Computed values

Crystal	Space group	Functional	Result
CsPbNpCl6	Imma, No. 74	r2SCAN+U	shortest Np–Cl bond length 2.74 Å; shortest Pb–Cl bond length 2.84 Å; shortest Cs–Cl bond length 3.42 Å
Ti8C4O3	C2/m, No. 12	r2SCAN	450 nm reflectance 39 %; 550 nm reflectance 50 %; 633 nm reflectance 55 %; 650 nm reflectance 56 %